HSE06 gives orthorhombic GaCdTiMg (Pmmm) (-1.5% biaxial strain in the (010) plane, other dimensions held) a density of states within about 0.2 eV of the Fermi level of 0.300 states/eV per atom and a mean Fermi velocity of 6.416 10⁵ m/s. r2SCAN+rVV10 predicts that orthorhombic CuRu5W2 (Amm2) has a density of states within about 0.2 eV of the Fermi level of 0.745 states/eV per atom. r2SCAN gives hexagonal SnHgBa (P6_3/mmc) (remark: doubtful) a density of states within about 0.2 eV of the Fermi level of 0.084 states/eV per atom. r2SCAN predicts that tetragonal InSe (I4/mmm) (+1% biaxial strain in the (001) plane) has a density of states within about 0.2 eV of the Fermi level of 0.040 states/eV per atom, an energy relative to the unstrained cell of 1.454 meV/atom and a mean in-plane stress, positive in tension of 1.048 GPa. HISS+SOC predicts that orthorhombic InAu6Sb (Pmm2) (+3% uniaxial strain along [100]) (remark: doubtful: the k-mesh, or the interpolation on it, may be too coarse) has a density of states within about 0.2 eV of the Fermi level of 0.244 states/eV per atom. rMS-RPBEl gives hexagonal Sn3Pd2 (P6_3/mmc) a density of states within about 0.2 eV of the Fermi level of 0.321 states/eV per atom. BLYP gives Ca6Mg2CN (P4/mmm) a density of states within about 0.2 eV of the Fermi level of 0.918 states/eV per atom. PBEsol predicts that AuPd5 (C2/m) (at 16 GPa) has a density of states within about 0.2 eV of the Fermi level of 1.649 states/eV per atom. r2SCAN+SOC gives hexagonal Zn4La3Si2 (P-62m) (on the lattice of Sc3Zn4Si2) a density of states within about 0.2 eV of the Fermi level of 0.420 states/eV per atom. PBEsol predicts that tetragonal Cd4AuPt3 (P4/mmm) has a density of states within about 0.2 eV of the Fermi level of 0.285 states/eV per atom. PBEsol predicts that tetragonal CoTi4Zr (P4/mmm) has a density of states within about 0.2 eV of the Fermi level of 1.064 states/eV per atom, a largest spin moment on one atom of 0.000 μB and a spin polarisation near the Fermi level of -0.57 %. r2SCAN gives monoclinic FeGe4S2Te3 (Cm) a density of states within about 0.2 eV of the Fermi level of 0.300 states/eV per atom, a spin polarisation near the Fermi level of -32.02 % and a largest spin moment on one atom of 3.123 μB. r2SCAN+rVV10 predicts that monoclinic AuNaTe2 (C2/m) (-1% biaxial strain in the (001) plane) has a density of states within about 0.2 eV of the Fermi level of 0.161 states/eV per atom and a mean Fermi velocity of 8.102 10⁵ m/s. WC gives SrPd2In (Pmma) a density of states within about 0.2 eV of the Fermi level of 0.408 states/eV per atom. PBEsol gives trigonal ZnMg2S2Te (P3m1) a density of states within about 0.2 eV of the Fermi level of 0.134 states/eV per atom. r2SCAN gives trigonal TaTlCsCl6 (P3m1) a density of states within about 0.2 eV of the Fermi level of 1.108 states/eV per atom. r2SCAN predicts that orthorhombic Ga3Sc2 (Immm) (+1% biaxial strain in the (100) plane) has a density of states within about 0.2 eV of the Fermi level of 0.646 states/eV per atom, an energy relative to the unstrained cell of 1.717 meV/atom and a mean in-plane stress, positive in tension of 1.627 GPa. r2SCAN predicts that Ta3Nb2Rh (P4/mmm) (+0.75% biaxial strain in the (001) plane) has a density of states within about 0.2 eV of the Fermi level of 0.799 states/eV per atom, an energy relative to the unstrained cell of 1.732 meV/atom and a mean in-plane stress, positive in tension of 2.330 GPa. WC predicts that VCo4Ga3 (I4/mmm) has a density of states within about 0.2 eV of the Fermi level of 0.484 states/eV per atom, a spin polarisation near the Fermi level of 62.51 % and a largest spin moment on one atom of 0.575 μB. r2SCAN+rVV10 predicts that VRuPdSi3 (Pmm2) has a density of states within about 0.2 eV of the Fermi level of 0.449 states/eV per atom. LDA gives tetragonal Ru2ZrN (P4/nmm) a density of states within about 0.2 eV of the Fermi level of 1.043 states/eV per atom and a largest spin moment on one atom of 0.003 μB. HSE12s gives tetragonal Nb5Se4 (I4/m) a density of states within about 0.2 eV of the Fermi level of 0.404 states/eV per atom. r2SCAN predicts that rhombohedral SmSF (R-3m) (remark: doubtful: the run may have ended in a false, metastable or unconverged electronic or spin state) has a density of states within about 0.2 eV of the Fermi level of 1.963 states/eV per atom and a spin polarisation near the Fermi level of 99.99 %. PBEsol predicts that rhombohedral TiTaCa2O6 (R3) has a density of states within about 0.2 eV of the Fermi level of 0.253 states/eV per atom. PBEsol gives tetragonal CuPt5P (P4/mmm) a density of states within about 0.2 eV of the Fermi level of 0.779 states/eV per atom. LDA predicts that Co3Ni7 (Amm2) has a density of states within about 0.2 eV of the Fermi level of 1.304 states/eV per atom, a spin polarisation near the Fermi level of -75.02 % and a largest spin moment on one atom of 1.596 μB. MS2 gives cubic CdSe (Fm-3m) (-0.75% uniaxial strain along [001]) a density of states within about 0.2 eV of the Fermi level of 0.227 states/eV per atom, a mean Fermi velocity of 3.455 10⁵ m/s, an energy relative to the unstrained cell of 0.402 meV/atom and a uniaxial stress, positive in tension of -0.749 GPa. HSE06 predicts that trigonal Cd2Cr4CAs (P-3m1) (remark: not the ground state; doubtful) has a density of states within about 0.2 eV of the Fermi level of 0.555 states/eV per atom. r2SCAN predicts that tetragonal CoIrOs4Si2 (P-4m2) has a density of states within about 0.2 eV of the Fermi level of 0.603 states/eV per atom, a shear modulus (Hill average) of 105.2 GPa, a Young's modulus (Hill average) of 285.6 GPa, an elastic constant C11 of 406.5 GPa, an elastic constant C12 of 337.2 GPa and an elastic constant C13 of 260.8 GPa. HSE06 predicts that L10 PtV has a density of states within about 0.2 eV of the Fermi level of 0.338 states/eV per atom and a mean Fermi velocity of 8.868 10⁵ m/s. r2SCAN predicts that rhombohedral InDySe2 (R-3m) has a density of states within about 0.2 eV of the Fermi level of 0.903 states/eV per atom, a mean Fermi velocity of 1.060 10⁵ m/s, a spin polarisation near the Fermi level of -77.22 % and a largest spin moment on one atom of 4.692 μB. WC gives hexagonal V2Sc (P6/mmm) (+1% biaxial strain in the (0001) plane) a density of states within about 0.2 eV of the Fermi level of 1.049 states/eV per atom and a mean Fermi velocity of 2.666 10⁵ m/s.